DFT results

## one Cu atom on free-standing monolayer 1T-SnS2 with one S vacancy in the upper face, where it lands from above
r²SCAN+rVV10 results
Bader charge of Cu: 0.42 e
Hirshfeld moment of Cu: 0.17 μB
net spin moment: 1 μB
shortest Cu-S distance: 2.14 Å
shortest Cu-Sn distance: 2.50 Å

## pristine Cu(111), surface Cu atom (bonded to 9 Cu, and to O of the adsorbate; level with the adsorbate-free surface's top heavy atom; one of 3 alike) beside intact adsorbed SO2, surface coverage 1.14 nm⁻²
r²SCAN on r²SCAN+rVV10 geometries results
Bader charge of Cu (ground state): 0.18 e
Bader charge of Cu (with the core hole, counting its charge): 0.68 e
range of the initial-state Cu 2p3/2 shifts over the like atoms (highest less lowest): 0.23 eV

## added Cu atom in a-La2Si2O7, total cell charge 0, mean over cells of the lowest-energy site
r2SCAN meta-GGA results
remark: a learned potential made the glass; charge or spin leaves the guest in some cells
Bader charge of Cu: 0.28 e
net spin moment: 1 μB

## extra Cu atom in porous OSG (SiCOH) with CH3:Si = 2:3, total cell charge 0, mean over cells of the lowest-energy site
r2SCAN meta-GGA results
remark: the glass is a bond-switching model
Bader charge of Cu: 0.05 e
net spin moment: 1 μB

## one Cu atom on a substrate-free 1T-HfS2 single layer with an isolated S vacancy in the upper atomic plane of S, adsorbed from below
r²SCAN+rVV10 results
Bader charge of Cu: 0.36 e
Hirshfeld moment of Cu: 0.01 μB
net spin moment: 1 μB
shortest Cu-S distance: 2.17 Å
shortest Cu-Hf distance: 2.83 Å

## single Cu atom on free-standing ML h-BN with an N-rich 5-7 tilt grain boundary (N-N bonds, misorientation 21.8°), adsorbed from below
r²SCAN+rVV10 results
Bader charge of Cu: 0.81 e
Hirshfeld moment of Cu: 0.41 μB
net spin moment: 1 μB
shortest Cu-N distance: 1.80 Å

## Cu dissolved interstitially in amorphous silicon nitride SiN:H with 20% H, total cell charge -1, mean over cells of the lowest-energy site
r2SCAN meta-GGA results
remark: the glass is a bond-switching model; the guest binds to a flaw of the glass in some cells
Bader charge of Cu: 0.33 e
net spin moment: 0 μB

## added Cu atom in a-Y2Si2O7, charge state +1, averaged over cells
r2SCAN meta-GGA results
remark: a learned potential made the glass
Bader charge of Cu (at the start of migration): 0.66 e
net spin moment (at the start of migration): 0 μB
distance from Cu to its nearest atom (at the start of migration): 1.88 Å
strain energy of the glass (at the start of migration): 0.59 eV